Calculated properties

PET-MAD-S 1.6+D3(BJ) (machine-learned potential) run on Se4SnTe in C2/m finished: isotropic shear modulus μ (Hill approximation) = 18.91 GPa, VRH-averaged elastic modulus E = 47.08 GPa, isotropic Poisson ratio (VRH) = 0.245
MACE-MPA-0 (machine-learned potential) run on K2O2Sr in P-3m1 finished: isotropic shear modulus μ (Hill approximation) = 9.18 GPa, VRH-averaged elastic modulus E = 22.41 GPa, single-crystal elastic constant C11 = 55.42 GPa, single-crystal elastic constant C12 = 16.79 GPa, single-crystal elastic constant C13 = 5.05 GPa, single-crystal elastic constant C33 = 7.82 GPa